the first transition state in the aqueous cleavage of the Ge-Si bond of Ge(OH)F2-SiH3 (a cluster model of SiGe) by OH⁻, 3 further explicit waters, etchant at 1 mol/L, associative path; at this point: Ge-O forms and H transfer by ωB97M-V/SMD//B3LYP-D4 => Wiberg bond index of the Ge–Si bond to the leaving group 0.91, IAO partial charge of the central Ge 1.39 e, IAO partial charge of the leaving silicon atom 0.44 e, bond order (Wiberg) of the nascent Ge–O bond 0.21
first transition state in the aqueous oxidation of the Ge-Si bond of GeH2-Si on an edge of a ten-atom cage cut from silicon and capped with H, as on a (100) face, with Si elsewhere (a cluster model of SiGe) by H2O2, 3 further explicit waters, etchant at 1 mol/L, multistep oxidation; at this point: Si-O forms and 2 H transfers by ωB97M-V/SMD//B3LYP-D4 => Wiberg bond index of the Ge–Si bond to the leaving group 0.70, IAO partial charge of the central Ge -0.11 e, IAO partial charge of the leaving silicon atom 0.38 e
the second transition state in the aqueous cleavage of the Ge-Si bond of GeH(SiH3)2-SiH3 (a cluster model of SiGe) by HF with H3O⁺, 3 further explicit waters, etchant at 1 mol/L, its parts already together, dissociative path; at this point: Ge-F forms by ωB97M-V/SMD//B3LYP-D4 => Wiberg bond index of the Ge–Si bond to the leaving group 0.12, IAO partial charge of the central Ge 0.42 e, IAO partial charge of the leaving silicon atom 0.72 e, bond order (Wiberg) of the nascent Ge–F bond 0.13
second transition state for cleavage of the Ge–Si bond in the SiGe cluster model Ge(SiH3)(OH)F-SiH3 by HF2⁻ in water, 3 further explicit waters, etchant at 1 mol/L, associative path; at this point: Ge-Si breaks by ωB97M-V/SMD//B3LYP-D4 => Wiberg bond index of the Ge–Si bond to the leaving group 0.12, IAO partial charge of the central Ge 1.37 e, IAO partial charge of the leaving silicon atom -0.28 e
TS of Ge-Si bond scission in GeH3-SiH3 (SiGe cluster model) via acid hydrolysis by H3O⁺ in aqueous solution, 3 further explicit waters, etchant at 1 mol/L, direct path with no adduct; at this point: Ge-O forms, Ge-Si breaks and 2 H transfers by ωB97M-V/SMD//B3LYP-D4 => Wiberg bond index of the Ge–Si bond to the leaving group 0.43, IAO partial charge of the central Ge 0.58 e, IAO partial charge of the leaving silicon atom 0.28 e, bond order (Wiberg) of the nascent Ge–O bond 0.29